DFT results

- Au3SbS3 (R3c), at 300 K: r²SCAN lattice thermal conductivity within one 100 nm grain (a) 0.70 W/(m K), lattice thermal conductivity within one 100 nm grain (b) 0.70 W/(m K), lattice thermal conductivity within one 100 nm grain (c) 1.0 W/(m K)